First-principles data

CoCuAl2 (space group P4/mmm, #123), on the lattice of RuCuAl2 by DFT-LDA → density of electronic states g(E) within roughly 0.2 eV on either side of the Fermi level 0.491 states/eV per atom, ⟨vF⟩ 4.801 10⁵ m/s, spin polarisation in the vicinity of the Fermi level -18.31 %, largest single-site spin moment (m_max) 0.447 μ_B
MnCo3Pt2Ni2 (space group P-4m2, #115) by vdW-DF-cx → density of electronic states g(E) within roughly 0.2 eV on either side of the Fermi level 1.117 states/eV per atom, spin polarisation in the vicinity of the Fermi level -21.99 %, largest single-site spin moment (m_max) 3.269 μ_B
SnReS4 (space group C2/m, #12), at 2 GPa by r2SCAN+rVV10 (remark: doubtful: the run may have ended in a false, metastable or unconverged electronic or spin state) → density of electronic states g(E) within roughly 0.2 eV on either side of the Fermi level 0.430 states/eV per atom, spin polarisation in the vicinity of the Fermi level 21.63 %, largest single-site spin moment (m_max) 0.617 μ_B
IrCo4 (space group I4/m) by TASK → density of electronic states g(E) within roughly 0.2 eV on either side of the Fermi level 0.898 states/eV per atom, spin polarisation in the vicinity of the Fermi level -72.13 %, largest single-site spin moment (m_max) 1.925 μ_B
Ti3NiS6 (space group R-3, #148) by DFT-LDA → density of electronic states g(E) within roughly 0.2 eV on either side of the Fermi level 0.375 states/eV per atom
Cs2WBr6 (space group Fm-3m, #225) by PBEsol+U → density of electronic states g(E) within roughly 0.2 eV on either side of the Fermi level 1.209 states/eV per atom, shear modulus (VRH average) 6.67 GPa, polycrystalline Young's modulus (Hill) 16.98 GPa, elastic stiffness constant C11 18.91 GPa, elastic stiffness constant C12 9.23 GPa, elastic stiffness constant C44 8.27 GPa
Fe3Cu4 (space group R3) by HSE12 (remark: doubtful: the cells may be in different spin or electronic states, so their differences needn't come from the stated change) → density of electronic states g(E) within roughly 0.2 eV on either side of the Fermi level 0.248 states/eV per atom, spin polarisation in the vicinity of the Fermi level -19.45 %, largest single-site spin moment (m_max) 3.234 μ_B
BaPdGa6 (space group P4/mmm), +2% biaxial strain in the (001) plane, other dimensions held by MS2 (remark: doubtful) → density of electronic states g(E) within roughly 0.2 eV on either side of the Fermi level 0.375 states/eV per atom
ScFeC2 (space group Amm2, #38), on the lattice of ErFeC2 by LDA+U → density of electronic states g(E) within roughly 0.2 eV on either side of the Fermi level 0.755 states/eV per atom, ⟨vF⟩ 2.096 10⁵ m/s, spin polarisation in the vicinity of the Fermi level -5.00 %, largest single-site spin moment (m_max) 0.293 μ_B
V3MoC4 (space group P4/mmm, #123), on the lattice of V3CrC4 by mBEEF → density of electronic states g(E) within roughly 0.2 eV on either side of the Fermi level 0.478 states/eV per atom
Hf3Mn2Pd (space group P4/mmm, #123) by LAK (remark: doubtful: the average over energy may be far from the value at the Fermi level itself, and can even change the other way) → density of electronic states g(E) within roughly 0.2 eV on either side of the Fermi level 0.343 states/eV per atom
Sr6Pt2Au (space group P-31m, #162), -1.2% biaxial strain in the (0001) plane by r2SCAN meta-GGA (remark: doubtful: the k-mesh, or the interpolation on it, may be too coarse) → density of electronic states g(E) within roughly 0.2 eV on either side of the Fermi level 0.491 states/eV per atom
Ga4NAs2Sb (space group R3m, #160) by HSE06 hybrid DFT → density of electronic states g(E) within roughly 0.2 eV on either side of the Fermi level 0.075 states/eV per atom
RuCu3Al3 (space group R3m, #160), +2% uniaxial strain along [11-20] by optPBE-vdW → density of electronic states g(E) within roughly 0.2 eV on either side of the Fermi level 0.529 states/eV per atom
Fe4Pd3Ni (space group I4/mmm, #139) by MGGAC → density of electronic states g(E) within roughly 0.2 eV on either side of the Fermi level 0.586 states/eV per atom, spin polarisation in the vicinity of the Fermi level -55.89 %, largest single-site spin moment (m_max) 3.143 μ_B
SrRuAl2 (space group Cmcm) by DFT-LDA → density of electronic states g(E) within roughly 0.2 eV on either side of the Fermi level 0.736 states/eV per atom